Calculated properties

crystal & symmetry & case & theory & remark & result & experiment \\
\hline
Sc2Fe3Ir & R-3m & - & r²SCAN & - & lattice constant a 4.998 Å; lattice constant c 12.70 Å & - \\
In2Ga4AlAs7 & R3m & point defect In_Al[0], 56 atoms/cell & GW (G0W0 from r2SCAN) & - & calculated widest gap near the Fermi level 0.909 eV; calculated gap between filled and empty levels 0.909 eV & - \\
NbGe & - & (001) film, about 10 Å thick, with Ti for the outermost Nb & GGA-PBEsol & - & mean distance to the nearest neighbour 2.625 Å; height between the outermost atoms 8.328 Å; distance from a replaced site to the nearest atom of the rest of the film 2.588 Å & - \\
Mg4LaCu & P-62m & point defect Mg_La[0], 54-site supercell, all Δμ = 0 relative to the elemental phases & GGA-PBEsol & - & defect formation energy 1.05 eV & - \\
Ir5Al6 & Immm & - & r²SCAN & - & lattice constant a 4.232 Å; lattice constant b 5.846 Å; lattice constant c 12.69 Å; density 11.88 g/cm³; mean distance to the nearest neighbour 2.554 Å; shortest distance between two atoms 2.542 Å & - \\
BaAuAl2Ge & I4mm & - & PET-MAD-S 1.6 (machine-learned potential) & - & volume 22.4 Å³/atom & - \\
RhPdZnGa & - & (110) slab, thickness ~8 Å, Sn replacing the outermost Ga atoms & SCAN+rVV10 & - & work function 4.77 eV & - \\
WMoSi4C6 & P3m1 & point defect V_C[0] (site 2 of 6), 48 atoms/cell & r²SCAN & - & density of states within about 0.4 eV of the Fermi level 0.311 states/eV per atom & - \\
YPtAu2(100) surface & I4/mmm & 8.1 Å slab & r²SCAN & - & surface energy 1.42 J/m2 & - \\
RuNi5 & Pmmn & (010) surface, 3.7 Å film & GGA-PBEsol & - & surface energy 2.59 J/m2 & - \\
CdZnSeTe & Cc & - & GW (G0W0 from r2SCAN) & - & calculated smallest direct gap 1.853 eV & - \\
hafnium diantimonide(101) surface & I4/mcm & 6.8 Å slab & r²SCAN & - & mean distance to the nearest neighbour 2.837 Å; distance between the film's outermost nuclei 5.700 Å; shortest distance between two atoms 2.795 Å & - \\
Cs3RbBr4 & I4/mmm & point defect Ba_Rb, 1 in every 5 substituted & GGA-PBEsol & doubtful & substitution energy 0.63 eV & - \\
LaNi2SbN(100) surface & Cmcm & 5.6 Å slab & r²SCAN & - & work function 4.07 eV & - \\
Pd2Ag2Al(110) surface & I4/mmm & 4.1 Å slab & GGA-PBEsol & doubtful & density of states within about 0.2 eV of the Fermi level 0.420 states/eV per atom & - \\
CaCuAs(10-10) surface & P-62m & 11.7 Å slab & LDA & - & work function 2.52 eV & - \\
silicon dioxide & P2_12_12_1 & - & HSEsol & - & calculated band gap 7.39 eV & SiO2 (amorphous, fused silica): band gap 9.0 eV (298 K) \\
K2TlAsCl6 & R3 & Rb incorporated on the K sublattice (site 1 of 2), 1 in 6 & HSE & - & calculated widest gap near the Fermi level 2.889 eV; calculated gap between filled and empty levels 2.889 eV & - \\
PtNi4 & I4/m & (110) surface, 4.0 Å film & LDA & - & density of states within about 0.2 eV of the Fermi level 2.156 states/eV per atom; spin polarisation near the Fermi level -64.17 %; largest spin moment on one atom 0.742 μB & - \\
HfZrS2Te2 & P2/m & ultrathin sheet, 2-layer & r2SCAN+rVV10 & - & cleavage energy 0.31 J/m2 & - \\
A15 Nb3Pt & - & point defect Be_Pt, 1 in every 8 substituted & HSE & - & density of states within about 0.4 eV of the Fermi level 0.702 states/eV per atom & - \\
Sc2RhPd & Immm & - & PET-MAD-S 1.6 (machine-learned potential) & - & shear modulus (Hill average) 43.42 GPa; Young's modulus (Hill average) 116.5 GPa; elastic constant C11 181.7 GPa; elastic constant C12 89.35 GPa; elastic constant C13 96.05 GPa; elastic constant C33 175.8 GPa & - \\
NaGaSi(11-20) surface & P6_3/mmc & 8.2 Å slab & GGA-PBEsol & - & electron affinity 3.66 eV & - \\
Mg2Y4MnCrB2 & I4/mmm & - & GGA-PBEsol & - & spin polarisation near the Fermi level -26.18 %; shear modulus (Hill average) 45.34 GPa; Young's modulus (Hill average) 111.3 GPa; highest zone-centre vibration of the computed cell 562.1 cm⁻¹; largest spin moment on one atom 2.401 μB; Poisson's ratio (Hill average) 0.228 & - \\
silver aluminum diselenide & R-3m & point defect Se_Al[0], 28 atoms/cell & LDA & - & calculated widest gap near the Fermi level 0.450 eV; calculated gap between filled and empty levels 0.000 eV & undoped AgAlSe2 (chalcopyrite, I-42d): band gap 2.55 eV \\
InTeS2(11-20) surface & R-3m & 3.8 Å slab & r2SCAN+D3(BJ)-ATM & - & calculated band gap 0.00 eV & - \\
Sc3GeTe2 & C2/c & point defect Si_Ge, 1 in every 6 substituted & HSE & doubtful: it includes the strain energy of another functional's geometry & substitution energy 0.31 eV & - \\
Sc4Pd2AgIn & C2/m & - & GGA-PBEsol & - & lattice constant a 8.234 Å; lattice constant b 4.742 Å; lattice constant c 8.252 Å; density 6.737 g/cm³; mean distance to the nearest neighbour 2.858 Å; mean distance from Ag to its 8 nearest neighbours 2.870 Å & - \\
Zn5S4Te(100) surface & I-4 & 8.7 Å slab & HISS & doubtful: it includes the strain energy of another functional's geometry & surface energy 0.94 J/m2 & - \\
GdAu2Si2 & I4/mmm & (100) surface, 6.3 Å film & HSE & - & net moment 1.50 μB/atom & - \\
Mg5HgO6 & C2/m & - & r2SCAN+D3(BJ) & - & energy of formation -2.54 eV/atom & - \\
La3Pt2Ge4(010) surface & C2/m & 4.3 Å slab & HSE12s & doubtful: it includes the strain energy of another functional's geometry & surface energy 1.23 J/m2 & - \\